Calculated properties

an isolated pair of neutral Ca and In atoms, lowest electronic state found, relative to the separate atoms / scalar-relativistic r2SCAN (remark: not checked against measurements) / interaction energy (1.2 Å apart) 70.45 eV / interaction energy (1.3 Å apart) 48.79 eV / interaction energy (1.4 Å apart) 33.88 eV / interaction energy (1.5 Å apart) 23.63 eV / interaction energy (1.6 Å apart) 16.53 eV / interaction energy (1.8 Å apart) 8.101 eV
two-atom system of uncharged Ca and Mn in free space, lowest electronic state found, relative to the separated-atom limit / scalar-relativistic r2SCAN (remark: not checked against measurements) / interaction energy (0.2 Å apart) 9478.2 eV / interaction energy (0.25 Å apart) 5914.6 eV / interaction energy (0.3 Å apart) 3837.2 eV / interaction energy (0.35 Å apart) 2570.0 eV / interaction energy (0.4 Å apart) 1787.1 eV / interaction energy (0.45 Å apart) 1290.7 eV
an isolated pair of neutral Li and K atoms, lowest electronic state found, relative to the separate atoms / scalar-relativistic Hartree-Fock (remark: not checked against measurements) / interaction energy (0.6 Å apart) 119.7 eV / interaction energy (0.7 Å apart) 81.18 eV / interaction energy (0.8 Å apart) 57.18 eV / interaction energy (0.9 Å apart) 40.37 eV / interaction energy (1 Å apart) 28.25 eV / interaction energy (1.1 Å apart) 19.73 eV
an isolated pair of neutral He and Ru atoms, lowest electronic state found, relative to the separate atoms / scalar-relativistic Hartree-Fock (remark: not checked against measurements) / interaction energy (2.2 Å apart) 0.410 eV / interaction energy (2.4 Å apart) 0.274 eV / interaction energy (2.6 Å apart) 0.184 eV / interaction energy (2.8 Å apart) 0.122 eV / interaction energy (3 Å apart) 0.081 eV
two-atom system of uncharged C and O in free space, lowest electronic state found, relative to the separated-atom limit / scalar-relativistic MP2 (remark: not checked against measurements) / interaction energy (0.6 Å apart) 62.88 eV / interaction energy (0.7 Å apart) 23.80 eV / interaction energy (0.8 Å apart) 3.808 eV / interaction energy (0.9 Å apart) -5.934 eV / interaction energy (1 Å apart) -10.19 eV
an isolated pair of neutral F and Rh atoms, lowest electronic state found, relative to the separate atoms / scalar-relativistic MP2 (remark: not checked against measurements) / interaction energy (1.3 Å apart) 6.818 eV / interaction energy (1.4 Å apart) 2.064 eV / interaction energy (1.5 Å apart) -0.958 eV / interaction energy (1.6 Å apart) -2.692 eV
two-atom system of uncharged Li and Tl in free space, lowest electronic state found, relative to the separated-atom limit / scalar-relativistic CCSD(T) (remark: not checked against measurements; lacks spin-orbit coupling, which matters here) / interaction energy (0.7 Å apart) 152.6 eV / interaction energy (0.8 Å apart) 97.51 eV / interaction energy (0.9 Å apart) 63.03 eV / interaction energy (1 Å apart) 41.33 eV / interaction energy (1.1 Å apart) 27.60 eV / interaction energy (1.2 Å apart) 18.76 eV
two-atom system of uncharged V and Ru in free space, lowest electronic state found, relative to the separated-atom limit / scalar-relativistic LDA (remark: not checked against measurements) / interaction energy (0.25 Å apart) 10341.1 eV / interaction energy (0.3 Å apart) 6815.8 eV / interaction energy (0.35 Å apart) 4550.9 eV / interaction energy (0.4 Å apart) 3170.7 eV / interaction energy (0.45 Å apart) 2275.7 eV / interaction energy (0.5 Å apart) 1669.0 eV
an isolated pair of neutral Ar and Tl atoms, lowest electronic state found, relative to the separate atoms / scalar-relativistic r2SCAN (remark: not checked against measurements; lacks spin-orbit coupling, which matters here) / interaction energy (2.8 Å apart) 0.206 eV / interaction energy (3 Å apart) 0.065 eV / interaction energy (3.25 Å apart) -0.006 eV
two-atom system of uncharged Cu and I in free space, lowest electronic state found, relative to the separated-atom limit / scalar-relativistic LDA (remark: not checked against measurements) / interaction energy (2.2 Å apart) -3.670 eV
two-atom system of uncharged Cr and Sr in free space, lowest electronic state found, relative to the separated-atom limit / scalar-relativistic PBE0 (remark: not checked against measurements) / interaction energy (0.6 Å apart) 870.5 eV / interaction energy (0.7 Å apart) 518.4 eV / interaction energy (0.8 Å apart) 310.1 eV / interaction energy (0.9 Å apart) 188.3 eV / interaction energy (1 Å apart) 119.6 eV / interaction energy (1.1 Å apart) 76.37 eV
homonuclear pair of neutral zirconium atoms in isolation, lowest electronic state found, relative to the separated-atom limit / scalar-relativistic ωB97M-V (remark: not checked against measurements; the basis may hold a barely bound electron too tightly) / interaction energy (0.35 Å apart) 6593.8 eV